Calculated properties

Compound & Space group & System & Method & Result \\
\hline
Ag3TiF7 & R3m, #160 & +1% uniaxial strain along [11-20] & DFT (r2SCAN) & energy relative to the unstrained cell 0.180 meV/atom; uniaxial stress, positive in tension 0.424 GPa \\
MgZnTe2 & P-4m2, #115 & -2.4% uniaxial strain along [001] & PET-MAD-S 1.6 (machine-learned potential) & energy relative to the unstrained cell 1.681 meV/atom; uniaxial stress, positive in tension -0.688 GPa \\
LaSc5O9 & Cm, #8 & -2.4% uniaxial strain along [010], other dimensions held & DFT (r2SCAN) & energy relative to the unstrained cell 6.631 meV/atom; uniaxial stress, positive in tension -7.553 GPa \\
RaMgPH & P3m1 & +0.5% biaxial strain in the (0001) plane & r²SCAN+D3(BJ) & energy relative to the unstrained cell 0.398 meV/atom; mean in-plane stress, positive in tension 0.569 GPa \\
AgAuS & P21/m, #11 & +2% biaxial strain in the (100) plane, other dimensions held & r²SCAN+D3(BJ) & energy relative to the unstrained cell 6.235 meV/atom; mean in-plane stress, positive in tension 2.162 GPa \\
Al4P3As & P-4m2, #115 & +2% biaxial strain in the (001) plane & rSCAN & energy relative to the unstrained cell 6.772 meV/atom; mean in-plane stress, positive in tension 2.542 GPa \\
SrCu2Te2 & I4/mmm, #139 & +2.4% uniaxial strain along [100], other dimensions held & DFT-PBEsol & energy relative to the unstrained cell 4.157 meV/atom; uniaxial stress, positive in tension 2.410 GPa \\
NaAuBaTeSe & P2, #3 & -2.4% uniaxial strain along [010], other dimensions held & DFT (r2SCAN) & energy relative to the unstrained cell 2.382 meV/atom; uniaxial stress, positive in tension -0.975 GPa \\
alpha-tin(II) sulfide & - & +2% biaxial strain in the (100) plane & DFT (LDA) & energy relative to the unstrained cell 5.100 meV/atom; mean in-plane stress, positive in tension 1.680 GPa \\
15R-ZnS & R3m & -4.5% uniaxial strain along [1-100] & DFT-PBEsol & energy relative to the unstrained cell 11.46 meV/atom; uniaxial stress, positive in tension -4.118 GPa \\
La6Cu3Ni & Amm2 & -0.5% uniaxial strain along [010] & PET-OMAD-S (machine-learned potential) & energy relative to the unstrained cell 0.075 meV/atom; uniaxial stress, positive in tension -0.208 GPa \\
beta-tungsten disilicide & - & +1% uniaxial strain along [1-100], other dimensions held & DFT (r2SCAN) & energy relative to the unstrained cell 1.869 meV/atom; uniaxial stress, positive in tension 4.414 GPa \\
K2AgIrCl6 & P-3m1, #164 & +1% uniaxial strain along [1-100], other dimensions held & SOGGA11 & energy relative to the unstrained cell -0.260 meV/atom; uniaxial stress, positive in tension 0.207 GPa \\
Mo4S3SeTe4 & P3m1, #156 & +1.6% biaxial strain in the (0001) plane, other dimensions held & r²SCAN+rVV10 & energy relative to the unstrained cell 6.926 meV/atom; mean in-plane stress, positive in tension 3.039 GPa \\
SrClBr & R-3m, #166 & +1% biaxial strain in the (11-20) plane & PET-MAD-S 1.6 (machine-learned potential) & energy relative to the unstrained cell 0.859 meV/atom; mean in-plane stress, positive in tension 0.442 GPa \\
alpha-lithia & - & +1% uniaxial strain along [001] & PET-MAD-S 1.6 (machine-learned potential) & energy relative to the unstrained cell 0.607 meV/atom; uniaxial stress, positive in tension 2.374 GPa \\
digallium pentatelluride (Ga2Te5) & I4/m, #87 & +2.4% uniaxial strain along [001] & AM05 & energy relative to the unstrained cell 2.991 meV/atom; uniaxial stress, positive in tension 1.306 GPa \\
InAlMo2O8 & P-3m1, #164 & +1% biaxial strain in the (0001) plane, other dimensions held & DFT-PBEsol & energy relative to the unstrained cell 1.862 meV/atom; mean in-plane stress, positive in tension 1.825 GPa \\
In3AlN4 & P-43m, #215 & +2% biaxial strain in the (001) plane, other dimensions held & r²SCAN+rVV10 & energy relative to the unstrained cell 11.18 meV/atom; mean in-plane stress, positive in tension 6.275 GPa \\
Mg3ZnTe4 & P-43m, #215 & +4.5% biaxial strain in the (111) plane & DFT (r2SCAN) & energy relative to the unstrained cell 28.86 meV/atom; mean in-plane stress, positive in tension 3.018 GPa \\
zinc tin antimonide (ZnSnSb2) & I-42d, #122 & +2.4% biaxial strain in the (001) plane & PET-OMAD-S (machine-learned potential) & energy relative to the unstrained cell 6.141 meV/atom; mean in-plane stress, positive in tension 1.317 GPa \\
orthorhombic PtSi & Pnma & +2.25% shear strain between [010] and [100] & PET-MAD-S 1.6 (machine-learned potential) & energy relative to the unstrained cell 0.772 meV/atom; shear stress 0.705 GPa \\
stannite Cu2HgSnTe4 & - & +2.25% biaxial strain in the (001) plane & DFT (LDA) & energy relative to the unstrained cell 4.972 meV/atom; mean in-plane stress, positive in tension 1.263 GPa \\
Te2O3F2 & P-1 & +2% biaxial strain in the (001) plane & r²SCAN+D4 & energy relative to the unstrained cell 2.374 meV/atom; mean in-plane stress, positive in tension 1.240 GPa \\